formula & symmetry & theory & formation enthalpy [eV per atom] \\
\hline
potassium hexafluoroplumbate (K₂PbF₆) & P3̄m1 & r²SCAN & -2.62 \\
titanium(IV) nitride (Ti₃N₄) & I4/mmm & r²SCAN & -1.50 \\
half-Heusler SnPtHf & - & r²SCAN & -1.09 \\
HfONH & Pnma & r²SCAN+D4 & -2.10 \\
CaTa2O6 & Pmc21 & r²SCAN & -3.26 \\
CsBH₄S₄ & Cc & r²SCAN & -0.53 \\
Li₅OBr₃ & Pmm2 & GGA-PBE & -1.59 \\
MnNaSb & P4/nmm & GGA-PBE & -0.23 \\
Mg4MoSiO9 & P-4m2 & GGA-PBE & -2.47 \\
Mn₂LiGe & F4̄3m & GGA-PBE & -0.12 \\
PtBrCl & P2₁ & r²SCAN+D4 & -0.43 \\
Fe₂MnCoO₆ & R3 & r²SCAN+U & -1.64 \\